Task: estimate the r²SCAN+rVV10 result for Hf4Zr2C3O2 [C2] (remark: doubtful: it includes the strain energy of another functional's geometry).
Answer: energy of mixing from Zr6C3O2 and Hf6C3O2 in the C2/m structure -1.287 meV/atom